## Ce3FeSn [Pm-3m, #221]
PBEsol+SOC results
total magnetic moment per atom: 0.18 μB per atom

## Zr3GeO8 [I-42m, #121], pressure: 1.5 GPa
TASK results
directional harmonic mean hole mass ⟨1/mh*⟩⁻¹: 1.938 mₑ

## SrAuAs [P-6m2], +0.8% biaxial strain in the (0001) plane
r2SCAN meta-GGA results
volume: 25.1 Å³ per atom

## Pd3Au2AgPb2 [Amm2, #38]
r2SCAN meta-GGA results
density ρ: 13.81 g/cc
average nearest-neighbour interatomic distance: 2.881 Å
lattice parameter a: 4.684 Å
b-axis length: 6.145 Å
c-axis lattice parameter: 10.32 Å
mean first-shell distance at the Pd site: 2.928 Å